Task: estimate the hybrid DFT (HSE06) result for interstitial W in h-BN [P63/mmc] (remark: a lower state may be missing; this method missed its lab check on levels).
Answer: emission width at 300 K (hole capture at charge 0) 0.47 eV

Q: What does hybrid DFT (HSE06) give for interstitial W in 4H-SiC [P63mc] (remark: a lower state may be missing; this method missed its lab check on levels)?
A: The emission width at 300 K (hole capture at charge 0) is 0.45 eV.

Task: estimate the DD-RSH-CAM result for substitutional Ta on the Ge site in cristobalite-like GeSe₂ [I-42d, #122] (remark: this method missed its lab check on levels).
Answer: emission width at 300 K (electron capture at charge +1) 0.24 eV

Task: estimate the hybrid DFT (HSE06) result for substitutional Ru on the Al site in wurtzite AlN.
Answer: emission width at 300 K (electron capture at charge +1) 0.64 eV

Task: estimate the DD-RSH-CAM result for substitutional Gd on the In site in ordered In₀.₁₂₅Al₀.₈₇₅N [Cm, #8] (alloy with ordered site occupancies).
Answer: emission width at 300 K (electron capture at charge +1) 0.60 eV

Task: estimate the DD-RSH-CAM result for interstitial Ta in ferroelectric LiNbO3 [R3c] (remark: a lower state may be missing; an unsure finite-size correction; the guest may have taken a host atom's site; this method missed its lab check on levels).
Answer: emission width at 300 K (hole capture at charge +4) 0.70 eV

Task: estimate the DD-RSH-CAM result for an interstitial W atom in zinc-blende Ge₀.₅Si₀.₅ [F-43m, #216] (remark: a lower state may be missing; this method missed its lab check on levels).
Answer: emission width at 300 K (electron capture at charge +1) 0.17 eV

Task: estimate the DD-RSH-CAM result for substitutional Re on the In site in ZnInGaO₄ (zinc indium gallium oxide) [R3m, #160].
Answer: emission width at 300 K (hole capture at charge +1) 0.67 eV

Task: estimate the DD-RSH-CAM result for substitutional Ti on the Sn site in rutile SnO₂ [P4₂/mnm, #136] (remark: this method missed its lab check on levels).
Answer: emission width at 300 K (electron capture at charge +1) 0.73 eV

Q: What does hybrid DFT (HSE06) give for substitutional Sr on the Si site in alpha-Si₃N₄ [P31c, #159] (at the 6c position, 4 × N at ⟨d⟩ = 1.74 Å) (remark: a charge may not be stable)?
A: The emission width at 300 K (electron capture at charge -1) is 0.71 eV.

Task: estimate the hybrid DFT (HSE06) result for an interstitial Mo atom in wurtzite GaN (remark: a lower state may be missing; this method missed its lab check on levels).
Answer: emission width at 300 K (electron capture at charge +3) 0.51 eV

Q: What does hybrid DFT (HSE06) give for an interstitial Mg atom in tetragonal ZrO₂ (remark: a lower state may be missing; this method missed its lab check on levels)?
A: The emission width at 300 K (hole capture at charge +1) is 0.67 eV.

Q: What does hybrid DFT (HSE06) give for an interstitial Mo atom in diamond cubic Si (remark: a lower state may be missing; this method missed its lab check on levels)?
A: The emission width at 300 K (electron capture at charge +1) is 0.17 eV.

Q: What does hybrid DFT (HSE06) give for substitutional Ni on the Sc site in ordered Sc₀.₁₂₅Al₀.₈₇₅N [Cm, #8] (alloy with ordered site occupancies) (remark: this method missed its lab check on levels)?
A: The emission width at 300 K (electron capture at charge 0) is 0.60 eV.

Task: estimate the hybrid DFT (HSE06) result for substitutional Ag on the Ga site in corundum-type Ga₂O₃.
Answer: emission width at 300 K (hole capture at charge -1) 0.61 eV

Task: estimate the DD-RSH-CAM result for Ta on Hf's site in HfZrO4 [P21] (an ordered alloy) (remark: this method missed its lab check on levels).
Answer: emission width at 300 K (hole capture at charge 0) 0.69 eV